{"compound": "Mg2ZnCdPt2O8", "space_group": "No. 44", "method": "r2SCAN+D3(BJ)-ATM", "remark": "doubtful: it includes the strain energy of another functional's geometry", "enthalpy of mixing ΔH_mix from the Imma end members MgZnPtO4 and MgCdPtO4 [meV atom⁻¹]": 12.85}
{"compound": "tantalum zirconium molybdenum phosphide (TaZr2MoP4)", "space_group": "No. 25", "method": "DFT (LDA)", "average volume per atom [Å3/atom]": 16}
{"compound": "Ag2Ga2SSe3", "space_group": "No. 5", "method": "SG4", "formation enthalpy [eV/atom]": -0.4}
{"compound": "lanthanum zinc silicide (LaZn3Si)", "space_group": "No. 99", "method": "DFT (r2SCAN)", "volumetric mass density [g/cm^3]": 6.421, "average nearest-neighbor distance ⟨d_NN⟩ [Å]": 2.642, "a [Å]": 4.150, "unit-cell edge length c [Å]": 5.454, "mean first-shell distance at the Zn site [Å]": 2.537}
{"compound": "intermetallic Ti4Ru3Cu", "space_group": "No. 47", "method": "DFT-PBEsol", "N(E) within ~0.2 eV of E_F [states/eV per atom]": 0.625, "G_VRH [GPa]": 74.11, "Hill-averaged Young's modulus [GPa]": 198.7, "ν (Hill average)": 0.341, "polycrystalline longitudinal sound velocity [km/s]": 6.105, "S-wave velocity of the polycrystalline material [km/s]": 3.002}
{"compound": "cadmium mercury zinc selenide (Cd2HgZn3Se6)", "space_group": "No. 156", "system": "on the lattice of Cd2HgZn3S6", "method": "ωB97X", "theoretical minimum direct energy gap [eV]": 6.018}
{"compound": "Ga4AlAs2Sb3", "space_group": "Cm", "method": "MACE-MPA-0+D3(BJ) (machine-learned potential)", "G_VRH [GPa]": 27.57, "Hill-averaged Young's modulus [GPa]": 71.59, "ν (Hill average)": 0.298, "H_V (empirical estimate) [GPa]": 4.163, "polycrystalline longitudinal sound velocity [km/s]": 4.292, "S-wave velocity of the polycrystalline material [km/s]": 2.301}
{"compound": "TaNb2Au6", "space_group": "R-3m", "method": "DFT (r2SCAN)", "a [Å]": 8.063, "unit-cell edge length c [Å]": 8.237, "volumetric mass density [g/cm^3]": 16.63, "average nearest-neighbor distance ⟨d_NN⟩ [Å]": 2.702, "shortest Au–neighbor distance in the first coordination shell [Å]": 2.685, "longest Au bond length in the first coordination shell [Å]": 3.022}